Calculated properties

Compound	Symmetry	System	Functional	Remark	Formation energy [eV/atom]	measured
LiEuBi	Pnma	-	PBE+U	-	-0.83	-
V3Mn3Sn2	Pm	-	DFT (PBE)	doubtful: it includes the strain energy of another functional's geometry	-0.02	-
NiAs-type titanium monoarsenide	-	-	DFT (PBE)	-	-0.92	-
Fe2Co3Pt3	Fmmm	-	MACE-MPA-0 (machine-learned potential)	-	-0.13	-
CoAgC2	Amm2	-	MACE-MPA-0 (machine-learned potential)	-	0.98	-
MgCd2Sn3O6	P3m1	-	RPBE	doubtful: it includes the strain energy of another functional's geometry	-1.03	-
HfZrCoP	Pm	-	TPSS	doubtful: it includes the strain energy of another functional's geometry	-0.96	-
Li5Mn7O12	C2	-	PBE+U	-	-2.12	-
B2 TiPt	Pm-3m	-	SevenNet-0 (machine-learned potential)	-	-0.88	-
zirconium(I) chloride	P6_3mc	-	PET-OMAD-S (machine-learned potential)	doubtful: it includes the strain energy of another functional's geometry	-0.97	ZrCl (R-3m): formation enthalpy = -63 kcal/mol (single crystal, 298.15 K)
Y2OSeTe	R3m	-	SevenNet-0 (machine-learned potential)	doubtful: it includes the strain energy of another functional's geometry	-2.19	-
LaCrGe3	P6_3/mmc	-	MACE-MPA-0 (machine-learned potential)	-	-0.46	-
Ba2PbTi3O9	Cmm2	-	DFT (PBEsol)	-	-2.95	-
Mn2OS	P2_1/m	-	DFT (PBE)	doubtful: it includes the strain energy of another functional's geometry	-1.07	-
HfVS4	Pc	-	TPSS	doubtful: it includes the strain energy of another functional's geometry	-1.02	-
FeCoNi2	F-43m	-	SevenNet-0 (machine-learned potential)	-	0.00	-
SiSn	P3m1	-	DFT (PBE)	doubtful: it includes the strain energy of another functional's geometry	0.18	-
NaLiC2	C2/c	-	DFT (PBE)	-	0.07	-
Ge8S3Se5	C2/m	-	TPSS	doubtful: it includes the strain energy of another functional's geometry	-0.25	-
PbGe3	Cm	-	r2SCAN meta-GGA	doubtful: it includes the strain energy of another functional's geometry	0.16	-
Ti8C5	R-3m	-	r2SCAN meta-GGA	-	-0.90	-
W4S5Se3	Pm	Pm order with 25% unlike pairs	PBE+D3(BJ)	-	-0.79	-
Pb2BiTaO6	Fm-3m	-	DFT-LDA	doubtful: it includes the strain energy of another functional's geometry	-1.91	-
GeSi5	P3m1	-	DFT (PBE)	-	0.01	-
Pb4Sn3Te7	C2/m	-	DFT-LDA	doubtful: it includes the strain energy of another functional's geometry	-0.28	-
Ta4NbC5	I4/mmm	-	DFT (PBE)	-	-0.66	-
LuGe2TaO6	Fm-3m	-	DFT-LDA	-	-2.31	-
strontium magnesium tetrafluoride	R-3m	-	DFT (PBEsol)	-	-3.61	-
PtPd2NiSi4	Pm	-	PET-OMat-S (machine-learned potential)	-	-0.53	-
Ti3Ta5C4	P3m1	-	DFT (PBE)	-	-0.55	-
Hf4C3N	R-3m	-	SCAN	doubtful: it includes the strain energy of another functional's geometry	-1.38	-
zinc monosulfide	P6_3mc	P63mc (form 1) before relaxation	r2SCAN meta-GGA	-	-0.98	ZnS (sphalerite, F-43m): formation enthalpy = -206 kJ/mol (298 K)